Calculated properties

formula, theory, remark, result
Pca21 ZrO2(100) on P42/nmc HfO2(001), r2SCAN+rVV10 with HSE06 band edges, -, valence band offset ΔEv (positive if lower in HfO2) 0.11 eV; conduction band offset ΔEc (positive if lower in HfO2) -0.70 eV
orthorhombic Na2PtO2(001) grown on cubic CaO(100), r2SCAN+rVV10 with HSE06 band edges, -, valence band offset ΔEv (positive if lower in CaO) 0.97 eV; conduction band offset ΔEc (positive if lower in CaO) -1.15 eV
F-43m SiGe(110) on F-43m CuBr(110), DFT-HSE06, not checked against measurements, valence band offset ΔEv (positive if lower in CuBr) 0.53 eV; conduction band offset ΔEc (positive if lower in CuBr) -0.63 eV
orthorhombic OsP2(010) grown on tetragonal SrO2(001), r2SCAN+rVV10 with HSE06 band edges, -, valence band offset ΔEv (positive if lower in SrO2) -0.26 eV; conduction band offset ΔEc (positive if lower in SrO2) -3.58 eV
trigonal Cs2PtC2(10-10) grown on orthorhombic SrCO3(100), r2SCAN+rVV10 with HSE06 band edges, -, valence band offset ΔEv (positive if lower in SrCO3) 5.24 eV; conduction band offset ΔEc (positive if lower in SrCO3) 0.35 eV
cubic CdSe(110) grown on trigonal Te(10-10), r2SCAN+rVV10 with HSE06 band edges, -, valence band offset ΔEv (positive if lower in Te) -0.85 eV; conduction band offset ΔEc (positive if lower in Te) 0.13 eV
monoclinic Li3TaO4(001) grown on trigonal BaMg2Bi2(0001), r2SCAN+rVV10 with HSE06 band edges, -, valence band offset ΔEv (positive if lower in BaMg2Bi2) -5.03 eV; conduction band offset ΔEc (positive if lower in BaMg2Bi2) 0.56 eV
TiO2(101) (I4_1/amd) grown on monoclinic LaNbO4(010), r2SCAN+rVV10 with HSE06 band edges, -, valence band offset ΔEv (positive if lower in LaNbO4) 0.36 eV; conduction band offset ΔEc (positive if lower in LaNbO4) -1.31 eV
P-1 Ca2V2O7(001) on R3m MoS2(0001), r2SCAN+rVV10 with HSE06 band edges, -, valence band offset ΔEv (positive if lower in MoS2) -1.98 eV; conduction band offset ΔEc (positive if lower in MoS2) 1.12 eV
rock-salt NiO(100) grown on monoclinic V2Se9(110), r2SCAN+rVV10 with HSE06 band edges, -, valence band offset ΔEv (positive if lower in V2Se9) -0.93 eV; conduction band offset ΔEc (positive if lower in V2Se9) 2.16 eV
"cubic AlAs(110) grown on tetragonal InGaAs2(100) [zincblende (110)], fit 2", DFT-HSE06, not checked against measurements, valence band offset ΔEv (positive if lower in InGaAs2) -0.75 eV; conduction band offset ΔEc (positive if lower in InGaAs2) 0.64 eV
cubic HfO2(111) grown on rhombohedral KLaO2(0001), r2SCAN+rVV10 with HSE06 band edges, -, valence band offset ΔEv (positive if lower in KLaO2) -4.21 eV; conduction band offset ΔEc (positive if lower in KLaO2) -3.91 eV
"cubic ZnSe(110) grown on tetragonal AlGaAs2(112) [zincblende (110)], fit 2", r2SCAN+rVV10 with dielectric-dependent hybrid r2SCAN band edges, not checked against measurements, valence band offset ΔEv (positive if lower in AlGaAs2) -0.88 eV; conduction band offset ΔEc (positive if lower in AlGaAs2) 0.01 eV
tetragonal SnO2(100) grown on orthorhombic BaMgF4(010), r2SCAN+rVV10 with HSE06 band edges, -, valence band offset ΔEv (positive if lower in BaMgF4) 1.92 eV; conduction band offset ΔEc (positive if lower in BaMgF4) -4.70 eV
tetragonal CuAlSe2(103) grown on tetragonal CuInSe2(103), r2SCAN+rVV10 with dielectric-dependent hybrid r2SCAN band edges, not checked against measurements, valence band offset ΔEv (positive if lower in CuInSe2) -0.31 eV; conduction band offset ΔEc (positive if lower in CuInSe2) 1.47 eV
cubic Rb2SnCl6(111) grown on cubic ThO2(111), r2SCAN+rVV10 with HSE06 band edges, -, valence band offset ΔEv (positive if lower in ThO2) -1.29 eV; conduction band offset ΔEc (positive if lower in ThO2) -3.54 eV
cubic ZnS(110) grown on monoclinic V2Se9(110), r2SCAN+rVV10 with HSE06 band edges, -, valence band offset ΔEv (positive if lower in V2Se9) -0.63 eV; conduction band offset ΔEc (positive if lower in V2Se9) 1.24 eV
R-3c GaBO3(10-11) on Ibam Ba2ZnAs2(010), r2SCAN+rVV10 with HSE06 band edges, -, valence band offset ΔEv (positive if lower in Ba2ZnAs2) -4.11 eV; conduction band offset ΔEc (positive if lower in Ba2ZnAs2) 1.08 eV
I4/mmm Sr4P2O(001) on Fm-3m MgO(100), r2SCAN+rVV10 with HSE06 band edges, -, valence band offset ΔEv (positive if lower in MgO) 2.77 eV; conduction band offset ΔEc (positive if lower in MgO) -2.02 eV
tetragonal SnO(001) grown on tetragonal Ca2ZnN2(001), r2SCAN+rVV10 with HSE06 band edges, -, valence band offset ΔEv (positive if lower in Ca2ZnN2) -0.16 eV; conduction band offset ΔEc (positive if lower in Ca2ZnN2) -1.51 eV
tetragonal AlGaAs2(112) [zincblende (110)] grown on tetragonal HgCdTe2(100) [zincblende (110)], r2SCAN+rVV10 with HSE06 band edges, -, valence band offset ΔEv (positive if lower in HgCdTe2) -0.05 eV; conduction band offset ΔEc (positive if lower in HgCdTe2) 1.27 eV
scheelite-type SrZnF4(112) grown on SiO2(110) (I-42d), r2SCAN+rVV10 with HSE06 band edges, -, valence band offset ΔEv (positive if lower in SiO2) 0.23 eV; conduction band offset ΔEc (positive if lower in SiO2) 0.06 eV
tetragonal KrF2(101) grown on orthorhombic Cu2CdGeS4(010), r2SCAN+rVV10 with HSE06 band edges, -, valence band offset ΔEv (positive if lower in Cu2CdGeS4) -1.70 eV; conduction band offset ΔEc (positive if lower in Cu2CdGeS4) 1.24 eV
rhombohedral B(01-12) grown on orthorhombic GeAsSe(001), r2SCAN+rVV10 with HSE06 band edges, -, valence band offset ΔEv (positive if lower in GeAsSe) 0.39 eV; conduction band offset ΔEc (positive if lower in GeAsSe) 0.17 eV